DFT results

formula, system, functional, remark, "isotropic hyperfine coupling constant A_iso of the 177Hf nucleus with the most spin density, charge state +2 [MHz]"
V_O–H complex near the a-HfO₂/a-Al₂O₃ interface, 0.1 Å into the a-Al₂O₃ from interface 1, hybrid DFT (HSE06), one site in one model; the passivant doesn't stay bonded at the defect; this method missed its lab check, 98.0